1. monoclinic hafnia in #14, (010) surface plane, thickness t = 5.2 Å: DFT-PBEsol EA 1.9 eV; vs observed: HfO2 (phase not stated): electron affinity 2.5 eV
2. As₃In₅PSb in #160, (112̄0) surface plane, thickness t = 6.5 Å: DFT-PBEsol EA 4.6 eV
3. corundum-type indium(III) oxide in #167, (0001) surface plane, thickness t = 9.8 Å: DFT-r2SCAN EA 4.6 eV; vs observed: In2O3 (Ia-3): electron affinity 4.5 eV
4. RhS₄Ta, free-standing 2D crystal: RPBE EA 5.3 eV